DFT results

Task: estimate the rVV10 result for VInSbF6 (P3) (-1% biaxial strain in the (0001) plane) (remark: without LO-TO splitting).
Answer: highest zone-center phonon 396 cm-1